4H-SiC (P63mc) with Ga on 2.08% of the Si sites (1.0×10²¹ cm⁻³), periodic array of neutral dopants, site beside 4 C (hexagonal), at the undoped r2SCAN lattice, site symmetry 3m, no spin-orbit coupling by r²SCAN (remark: not checked against measurements; another form is close in energy, and other methods may prefer it) → band velocity at EF normalised to the undoped value after correction for band folding by the dopant array 0.90, band-unfolding weight on the Fermi surface 84 %, Ga contribution to the band at the Fermi level 4.0 %, wavefunction weight of the undoped band on the replaced atom at kF 0.5 %
Si3Ge (space group P-4m2) with substitutional P occupying 6.25% of the Ge sublattice (7.5×10²⁰ atoms/cm³), chemically ordered alloy, periodic neutral impurities, r2SCAN lattice of the undoped host, spin-orbit coupling neglected by LAK on r2SCAN geometries (remark: not checked against measurements) → band velocity at EF normalised to the undoped value after correction for band folding by the dopant array 0.98, band-unfolding weight on the Fermi surface 96 %, P contribution to the band at the Fermi level 4.0 %, wavefunction weight of the undoped band on the replaced atom at kF 1.6 %
Ga-site-doped InGaZnO4 (R3m, Ta/(Ta + Ga) = 6.25 at.%, N_Ta = 7.7×10²⁰ cm⁻³), crystal with separate Ga and Zn layers, neutral dopants in a periodic supercell, undoped r2SCAN lattice parameters, without SOC by LAK on r2SCAN geometries (remark: not checked against measurements) → band velocity at EF normalised to the undoped value after correction for band folding by the dopant array 0.97, band-unfolding weight on the Fermi surface 96 %, Ta contribution to the band at the Fermi level 1.8 %, wavefunction weight of the undoped band on the replaced atom at kF 1.1 %
InAs (space group F-43m) doped with Bi to 1.1×10²¹ cm⁻³ (6.25% substitution of As), periodically repeated neutral impurity, at the pure host's r2SCAN+rVV10 lattice constants, SOC not included by HSE06 on r2SCAN geometries (remark: not checked against measurements) → CB group velocity divided by that of the pristine host, corrected for supercell folding and taken at the level one electron per impurity atom would reach 1.01, Bloch character of the unfolded conduction band at the filling level for one electron per dopant atom 95 %, site-projected CB weight on Bi (at the filling level for 1 electron/dopant) 2.3 %, conduction-band character from the original atom on the dopant site before substitution, at the one-electron-per-dopant Fermi level 3.0 %
2H-stacked WS2 (P63/mmc) in which tantalum substitutes for 4.17% of the tungsten atoms (impurity density 7.7×10²⁰ cm⁻³), ordered uncharged dopants in a bulk layered crystal, r2SCAN+rVV10-optimized lattice of the undoped material, spin-orbit effects ignored by TASK on r2SCAN+rVV10 geometries (remark: not checked against measurements) → band velocity at EF normalised to the undoped value after correction for band folding by the dopant array 0.98, band-unfolding weight on the Fermi surface 87 %, Ta contribution to the band at the Fermi level 6.2 %, wavefunction weight of the undoped band on the replaced atom at kF 2.8 %
Si:Sb (Fd-3m, [Sb] = 3.9×10²⁰ cm⁻³, 0.781% of Si sites), periodic neutral impurities, r2SCAN lattice of the undoped host, spin-orbit coupling neglected by HSE06 on r2SCAN geometries (remark: not checked against measurements) → band velocity at EF normalised to the undoped value after correction for band folding by the dopant array 1, band-unfolding weight on the Fermi surface 97 %, Sb contribution to the band at the Fermi level 3.3 %, wavefunction weight of the undoped band on the replaced atom at kF 0.8 %
O-site-doped InGaZnO4 (R3m, H/(H + O) = 1.56 at.%, N_H = 7.7×10²⁰ cm⁻³), crystal with Ga and Zn in separate layers, periodic array of neutral dopants, site beside 1 Ga and 3 Zn, at the undoped r2SCAN lattice, no spin-orbit coupling by r²SCAN (remark: not checked against measurements) → band velocity at EF normalised to the undoped value after correction for band folding by the dopant array 0.91, band-unfolding weight on the Fermi surface 94 %, H contribution to the band at the Fermi level 0.3 %, wavefunction weight of the undoped band on the replaced atom at kF 0.7 %
2H-stacked MoSe2 (P63/mmc) in which arsenic substitutes for 1.56% of the selenium atoms (impurity density 5.0×10²⁰ cm⁻³), ordered uncharged dopants in a bulk layered crystal, r2SCAN+rVV10-optimized lattice of the undoped material, spin-orbit effects ignored by r2SCAN on r2SCAN+rVV10 geometries (remark: not checked against measurements) → band velocity at EF normalised to the undoped value after correction for band folding by the dopant array 0.92, band-unfolding weight on the Fermi surface 76 %, As contribution to the band at the Fermi level 4.8 %, wavefunction weight of the undoped band on the replaced atom at kF 0.5 %
germanium-doped 3C-SiC (F-43m) with [Ge_C] = 4.5×10²⁰ cm⁻³ (0.926% of that sublattice), periodic neutral impurities, r2SCAN lattice of the undoped host, spin-orbit coupling neglected by TASK on r2SCAN geometries (remark: not checked against measurements) → CB group velocity divided by that of the pristine host, corrected for supercell folding and taken at the level one electron per impurity atom would reach 1, Bloch character of the unfolded conduction band at the filling level for one electron per dopant atom 96 %, site-projected CB weight on Ge (at the filling level for 1 electron/dopant) 1.0 %, conduction-band character from the original atom on the dopant site before substitution, at the one-electron-per-dopant Fermi level 0.3 %
3C-SiC (F-43m) with Sn on 3.7% of the C sites (1.8×10²¹ cm⁻³), periodic array of neutral dopants, at the undoped r2SCAN lattice, no spin-orbit coupling by LAK on r2SCAN geometries (remark: not checked against measurements) → CB group velocity divided by that of the pristine host, corrected for supercell folding and taken at the level one electron per impurity atom would reach 1, Bloch character of the unfolded conduction band at the filling level for one electron per dopant atom 79 %, site-projected CB weight on Sn (at the filling level for 1 electron/dopant) 5.8 %, conduction-band character from the original atom on the dopant site before substitution, at the one-electron-per-dopant Fermi level 1.1 %
C-substituted Si (Fd-3m, dopant site fraction 3.12%, dopant density 1.5×10²¹ cm⁻³), periodic neutral impurities, r2SCAN lattice of the undoped host, spin-orbit coupling neglected by r²SCAN (remark: not checked against measurements) → CB group velocity divided by that of the pristine host, corrected for supercell folding and taken at the level one electron per impurity atom would reach 0.95, Bloch character of the unfolded conduction band at the filling level for one electron per dopant atom 92 %, site-projected CB weight on C (at the filling level for 1 electron/dopant) 3.2 %, conduction-band character from the original atom on the dopant site before substitution, at the one-electron-per-dopant Fermi level 3.1 %
GaN (space group P6_3mc) doped with 9.2×10²⁰ cm⁻³ of Se replacing 2.08% of the N atoms, periodic neutral impurities, r2SCAN lattice of the undoped host, spin-orbit coupling neglected by HSE06 on r2SCAN geometries (remark: not checked against measurements) → band velocity at EF normalised to the undoped value after correction for band folding by the dopant array 1.01, band-unfolding weight on the Fermi surface 94 %, Se contribution to the band at the Fermi level 0.6 %, wavefunction weight of the undoped band on the replaced atom at kF 1.4 %
2H-MoSe2 (P63/mmc) with Ta on 12.5% of the Mo sites (2.0×10²¹ cm⁻³), bulk layered crystal, periodic array of neutral dopants, at the undoped r2SCAN+rVV10 lattice, no spin-orbit coupling by HSE06 on r2SCAN+rVV10 geometries (remark: not checked against measurements) → band velocity at EF normalised to the undoped value after correction for band folding by the dopant array 1.09, band-unfolding weight on the Fermi surface 87 %, Ta contribution to the band at the Fermi level 6.7 %, wavefunction weight of the undoped band on the replaced atom at kF 9.2 %
SiGe (F-43m) with Bi on 1.56% of the Si sites (3.7×10²⁰ cm⁻³), ordered alloy, periodic array of neutral dopants, at the undoped r2SCAN lattice, no spin-orbit coupling by TASK on r2SCAN geometries (remark: not checked against measurements; the mass is rough, as the band is strongly mixed) → band velocity at EF normalised to the undoped value after correction for band folding by the dopant array 0.93
Ge:Tl (Fd-3m, [Tl] = 3.4×10²⁰ cm⁻³, 0.781% of Ge sites), periodically repeated neutral dopants, lattice constants fixed at the undoped r2SCAN values, no SOC, L-point conduction band edge by r²SCAN (remark: not checked against measurements) → band velocity at EF normalised to the undoped value after correction for band folding by the dopant array 0.96, band-unfolding weight on the Fermi surface 84 %, Tl contribution to the band at the Fermi level 4.0 %, wavefunction weight of the undoped band on the replaced atom at kF 0.8 %
InAs (space group F-43m) doped with Tl to 1.1×10²¹ cm⁻³ (6.25% substitution of In), periodically repeated neutral impurity, at the pure host's r2SCAN+rVV10 lattice constants, SOC not included by TASK on r2SCAN geometries (remark: not checked against measurements) → CB group velocity divided by that of the pristine host, corrected for supercell folding and taken at the level one electron per impurity atom would reach 0.98, Bloch character of the unfolded conduction band at the filling level for one electron per dopant atom 76 %, site-projected CB weight on Tl (at the filling level for 1 electron/dopant) 16 %, conduction-band character from the original atom on the dopant site before substitution, at the one-electron-per-dopant Fermi level 3.2 %